The Sb_Si defect in Ag2BeSiS4 (space group I-4) (on 1 of 5 sublattice sites) was studied in PBEsol, where its total magnetic moment per cell equals 0.968 μ_B and its highest spin magnetic moment among all atomic sites equals 0.111 μ_B.
Within mTASK, an atomically thin sheet of Sn2ZrS6 (space group P-31m) (number of layers: 2) is found to have a conduction band minimum below the vacuum level of 5.3 eV.
Within r²SCAN, the V_Pt^× defect in Al3NiPtRu (space group P4mm) (24-atom supercell) is found to have a N(E) within ~0.4 eV of E_F of 0.353 states/eV per atom.
Within r²SCAN, the Cu_Sn defect in TiSn2O4 (space group P42/mbc) (on 1 of 8 sublattice sites) (remark: doubtful: the moment doesn't fit the electron count, so bands are partly filled on this k-mesh) is found to have a total magnetic moment per cell of 0.518 μ_B and a highest spin magnetic moment among all atomic sites of 0.357 μ_B.
The V_Sc^× defect in Ga2ScY2 (space group P4/mbm) (relative to the pure elements, supercell of 30 atoms) was studied in r2SCAN+SOC, where its formation energy equals 2.2 eV.
The Ge_C defect (site 3 of 3) in Cu2C3S3 (space group P-1) (on 1 of 12 sublattice sites) was studied in MS-PBEl (remark: doubtful: it includes the strain energy of another functional's geometry), where its ΔE_sub equals 2.2 eV.
The Ga_Hg defect (site 6 of 7) in Hg7Se3Te4 (space group Cm) (on 1 of 21 sublattice sites) was studied in HSE06, where its ΔE_sub equals -0.3 eV.
Within r²SCAN, the (110) surface of Al4Pd3Mn (space group P4/mmm) (film 10.5 angstroms in thickness) is found to have a net spin moment of 0.4 μ_B/atom.
Within PBEsol, Al3Cu7Ru2 (space group P3m1) is found to have a N(E) within ~0.4 eV of E_F of 0.503 states/eV per atom, an arithmetic mean of the Voigt and Reuss shear moduli of 41.58 GPa, a VRH-averaged elastic modulus E of 115.3 GPa, a single-crystal elastic constant C11 of 293.5 GPa, a single-crystal elastic constant C12 of 121.8 GPa and a single-crystal elastic constant C13 of 97.21 GPa.
Within PBEsol, the V_Co^× defect in CoNbP (space group P31m) (27-atom supercell) is found to have a N(E) within ~0.4 eV of E_F of 0.799 states/eV per atom.
CrCu2S4 (space group P-42m) was studied in optPBE-vdW, where its E_form equals -0.5 eV/atom.
VLiF6 (space group C2/m) was studied in MN12-L, where its theoretical largest energy gap near the Fermi level equals 3.803 eV and its theoretical HOMO-LUMO gap equals 3.803 eV.
CuSrBaO3 (space group C2/c) was studied in PBEsol (remark: doubtful: it relaxed to a cell whose proportions differ from the given one's by over 8%), where its theoretical band gap E_g equals 0.0 eV.
In the lab, AlSb (sphalerite, F-43m) shows a formation enthalpy of -12.44 kcal/mol, or -0.2697 eV/atom (298 K, extrapolated from 800 K with constant ΔCp, solid-electrolyte emf). AlSb (space group Cm) was studied in TM (remark: doubtful: it includes the strain energy of another functional's geometry), where its E_form equals 0.2 eV/atom.
Within HSE06, the (11-20) surface of Al2PtBa (space group R3m) (film 8.7 angstroms in thickness) is found to have an E_vac − E_F of 3.1 eV.
The (10-10) surface of Sr2Au3Ga6 (space group P-62m) (20.3 Å film) was studied in HISS, where its N(E) within ~0.2 eV of E_F equals 0.314 states/eV per atom.